Simulation summary

Compound  Case  Functional  Remark  Result
short-circuited metal-insulator-metal stack (metal: Cu(110), insulator: wurtzite AlN(0001))  MFM stack with abrupt interfaces, single-domain FE of 8 cation layers, FCC copper strained to the FE lattice, first layer at the contact with P directed away from the metal  r2SCAN+rVV10  not checked against measurements  mean cation Bader charge in cation plane 7 2.41 e; mean cation Bader charge in cation plane 8 2.26 e
Ti-for-Cu substitution at the (112)[1-10] symmetric tilt grain boundary in the θ phase CuAl2  A = 0.83 nm² per solute  PBEsol  not checked against measurements; the fracture surfaces are metastable  Rice-Wang change in the work of separation per solute atom (negative if embrittling) (solute at its most stable site on either fracture surface) 0.27 eV